Relaxed structures from a DFT study of SiH2F adsorbed on Si-terminated ZrSi2(021) (axes c < a < b)

They can include metastable forms and reference structures, such as a clean host or a free molecule. Learned potentials proposed many of the starting structures, and made any amorphous part.

A slab (FH2Si37Zr18), relaxed in rev-vdW-DF2 with the first 30 atoms held:
58
Lattice="9.9472 0 0 -3.7619 9.2084 0 0 0 25" pbc="T T F"
Si 2.498 0.55 6
Si 4.559 3.619 6
Si 6.621 6.689 6
Si 7.399 1.712 6.352
Si -0.487 4.781 6.352
Si 1.575 7.851 6.352
Zr 9.669 0.187 7.045
Zr 1.783 3.256 7.045
Zr 3.845 6.326 7.045
Zr 4.782 1.242 7.301
Zr 6.844 4.311 7.301
Zr -1.041 7.381 7.301
Si -0.833 2.787 7.994
Si 1.229 5.856 7.994
Si 3.291 8.926 7.994
Si 2.007 0.879 8.345
Si 4.068 3.949 8.345
Si 6.13 7.018 8.345
Si 5.917 2.707 9.291
Si -1.969 5.777 9.291
Si 0.093 8.846 9.291
Si 8.756 0.8 9.642
Si 0.871 3.869 9.642
Si 2.932 6.939 9.642
Zr 3.141 2.345 10.335
Zr 5.202 5.414 10.335
Zr -2.683 8.484 10.335
Zr 6.14 0.33 10.591
Zr 8.202 3.4 10.591
Zr 0.316 6.469 10.591
Si 0.507 1.888 11.279
Si 2.577 4.961 11.275
Si 4.63 8.017 11.277
Si -0.395 9.175 11.64
Si 5.411 3.058 11.66
Si -2.484 6.112 11.66
Si 7.244 1.822 12.585
Si -0.647 4.883 12.582
Si 1.42 7.955 12.59
Si 2.277 2.952 13.018
Si 4.334 5.995 13.007
Si -3.575 9.055 13.015
Zr 4.595 1.386 13.622
Zr -1.248 7.502 13.621
Zr 6.632 4.455 13.652
Zr -0.406 2.502 13.871
Zr 1.677 5.556 13.865
Zr 3.737 8.622 13.868
Si 1.938 0.926 14.396
Si 5.943 7.12 14.546
Si 3.9 4.083 14.552
Si 7.011 1.947 14.921
Si -0.852 5.055 14.916
Si 1.201 8.101 14.926
H -0.281 2.501 16.005
Si 0.975 1.652 16.372
H 1.778 2.557 17.238
F 0.371 0.474 17.294

A slab (FH2Si37Zr18), relaxed in rev-vdW-DF2 with the first 30 atoms held:
58
Lattice="9.9472 0 0 -3.7619 9.2084 0 0 0 25" pbc="T T F"
Si 2.498 0.55 6
Si 4.559 3.619 6
Si 6.621 6.689 6
Si 7.399 1.712 6.352
Si -0.487 4.781 6.352
Si 1.575 7.851 6.352
Zr 9.669 0.187 7.045
Zr 1.783 3.256 7.045
Zr 3.845 6.326 7.045
Zr 4.782 1.242 7.301
Zr 6.844 4.311 7.301
Zr -1.041 7.381 7.301
Si -0.833 2.787 7.994
Si 1.229 5.856 7.994
Si 3.291 8.926 7.994
Si 2.007 0.879 8.345
Si 4.068 3.949 8.345
Si 6.13 7.018 8.345
Si 5.917 2.707 9.291
Si -1.969 5.777 9.291
Si 0.093 8.846 9.291
Si 8.756 0.8 9.642
Si 0.871 3.869 9.642
Si 2.932 6.939 9.642
Zr 3.141 2.345 10.335
Zr 5.202 5.414 10.335
Zr -2.683 8.484 10.335
Zr 6.14 0.33 10.591
Zr 8.202 3.4 10.591
Zr 0.316 6.469 10.591
Si 0.515 1.892 11.274
Si 2.567 4.947 11.274
Si 4.628 8.027 11.3
Si -2.457 6.105 11.634
Si 5.401 3.041 11.657
Si -0.411 9.198 11.657
Si 7.239 1.808 12.581
Si -0.643 4.886 12.591
Si 1.426 7.963 12.581
Si 2.274 2.927 13.008
Si 4.306 5.985 13.017
Si -3.55 9.098 13.017
Zr 4.57 1.385 13.647
Zr 6.641 4.433 13.601
Zr -1.23 7.524 13.601
Zr -0.383 2.488 13.866
Zr 1.676 5.553 13.866
Zr 3.714 8.641 13.908
Si 6.064 7.062 14.36
Si 1.841 1.011 14.549
Si 3.884 4.052 14.548
Si 7.033 1.995 14.912
Si -0.866 5.036 14.928
Si 1.175 8.082 14.912
F 4.046 8.424 16.378
Si 5.425 7.49 16.546
H 4.99 6.3 17.331
H 6.368 8.33 17.337

A slab (FH2Si37Zr18), relaxed in rev-vdW-DF2 with the first 30 atoms held:
58
Lattice="9.9472 0 0 -3.7619 9.2084 0 0 0 25" pbc="T T F"
Si 2.498 0.55 6
Si 4.559 3.619 6
Si 6.621 6.689 6
Si 7.399 1.712 6.352
Si -0.487 4.781 6.352
Si 1.575 7.851 6.352
Zr 9.669 0.187 7.045
Zr 1.783 3.256 7.045
Zr 3.845 6.326 7.045
Zr 4.782 1.242 7.301
Zr 6.844 4.311 7.301
Zr -1.041 7.381 7.301
Si -0.833 2.787 7.994
Si 1.229 5.856 7.994
Si 3.291 8.926 7.994
Si 2.007 0.879 8.345
Si 4.068 3.949 8.345
Si 6.13 7.018 8.345
Si 5.917 2.707 9.291
Si -1.969 5.777 9.291
Si 0.093 8.846 9.291
Si 8.756 0.8 9.642
Si 0.871 3.869 9.642
Si 2.932 6.939 9.642
Zr 3.141 2.345 10.335
Zr 5.202 5.414 10.335
Zr -2.683 8.484 10.335
Zr 6.14 0.33 10.591
Zr 8.202 3.4 10.591
Zr 0.316 6.469 10.591
Si 0.519 1.886 11.293
Si 2.577 4.957 11.265
Si 4.628 8.022 11.267
Si 5.383 3.055 11.678
Si -2.493 6.12 11.659
Si -0.412 9.2 11.663
Si 7.205 1.834 12.593
Si -0.662 4.894 12.577
Si 1.398 7.977 12.6
Si 2.272 2.957 13.005
Si 4.324 6.027 12.966
Si -3.607 9.025 12.98
Zr 6.613 4.469 13.65
Zr -1.261 7.514 13.62
Zr 4.568 1.393 13.733
Zr -0.416 2.503 13.829
Zr 1.669 5.553 13.853
Zr 3.729 8.63 13.861
Si 1.798 0.991 14.403
Si 3.913 4.167 14.521
Si 5.935 7.127 14.538
Si 7.053 1.959 14.937
Si -0.853 5.022 14.913
Si 1.199 8.059 14.94
H 4.499 1.464 15.855
Si 3.021 1.224 16.338
H 3.126 0.043 17.238
F 2.731 2.508 17.276

A slab (FH2Si37Zr18), relaxed in rev-vdW-DF2 with the first 30 atoms held:
58
Lattice="9.9472 0 0 -3.7619 9.2084 0 0 0 25" pbc="T T F"
Si 2.498 0.55 6
Si 4.559 3.619 6
Si 6.621 6.689 6
Si 7.399 1.712 6.352
Si -0.487 4.781 6.352
Si 1.575 7.851 6.352
Zr 9.669 0.187 7.045
Zr 1.783 3.256 7.045
Zr 3.845 6.326 7.045
Zr 4.782 1.242 7.301
Zr 6.844 4.311 7.301
Zr -1.041 7.381 7.301
Si -0.833 2.787 7.994
Si 1.229 5.856 7.994
Si 3.291 8.926 7.994
Si 2.007 0.879 8.345
Si 4.068 3.949 8.345
Si 6.13 7.018 8.345
Si 5.917 2.707 9.291
Si -1.969 5.777 9.291
Si 0.093 8.846 9.291
Si 8.756 0.8 9.642
Si 0.871 3.869 9.642
Si 2.932 6.939 9.642
Zr 3.141 2.345 10.335
Zr 5.202 5.414 10.335
Zr -2.683 8.484 10.335
Zr 6.14 0.33 10.591
Zr 8.202 3.4 10.591
Zr 0.316 6.469 10.591
Si 0.509 1.883 11.279
Si 2.572 4.956 11.279
Si 4.635 8.022 11.266
Si 5.404 3.038 11.646
Si -0.407 9.196 11.646
Si -2.474 6.116 11.667
Si 7.234 1.822 12.594
Si -0.637 4.882 12.645
Si 1.41 7.961 12.595
Si 2.245 2.948 13.002
Si 4.319 6.034 12.984
Si -3.591 9.068 12.984
Zr 4.564 1.389 13.646
Zr 6.576 4.446 13.61
Zr -1.268 7.58 13.61
Zr -0.377 2.479 13.889
Zr 1.685 5.55 13.89
Zr 3.722 8.636 13.861
Si 1.865 0.928 14.408
Si 3.971 4.063 14.409
Si 5.923 7.158 14.53
Si 7.03 1.965 14.936
Si 1.201 8.097 14.937
Si -1.162 5.235 14.999
H 0.569 2.575 15.771
H 1.956 4.628 15.767
Si 0.492 4.124 16.078
F 0.501 4.118 17.687
